DFT results

Compound  Space group  Case  Method  Remark  Workfunction [eV]
Ti6Ir5  Cmmm  (010) surface, 6.3 Å film  PBEsol  -  4.49
NiB  I41/amd, no. 141  (110) slab, 5.2 Å thick  LDA  -  5.56
Al12Si  Im-3, no. 204  (001) slab, 7.6 Å thick  r2SCAN+D3(BJ)  -  4.11
ZrCoSi  Pnma  (010) surface, 7.6 Å film  HSE06  -  4.19
Mo3ZrC2N2  C2/m, no. 12  (010) slab, 5.9 Å thick  PBEsol  -  3.70
NiCr4  Fmmm, no. 69  (010) slab, 7.7 Å thick  r2SCAN  -  4.87
InNi2Np2  P4/mbm, no. 127  (100) slab, 10.5 Å thick  LDA+SOC  not the ground state; doubtful  3.49
TaZrSi  I4/mmm, no. 139  (001) slab, 14.6 Å thick  LDA  -  2.94